Calculated properties

| Crystal | Space group | Functional | Result |
|---|---|---|---|
| Fe₂NiCo | Imm2 | LDA | density of electronic states g(E) within roughly 0.4 eV on either side of the Fermi level 1.465 states/eV per atom; DOS spin polarization near EF 4.94 %; highest spin moment of any atom 2.009 Bohr magnetons |
| Mo6RhGa | Pm-3 | r2SCAN | density of electronic states g(E) within roughly 0.4 eV on either side of the Fermi level 0.877 states/eV per atom |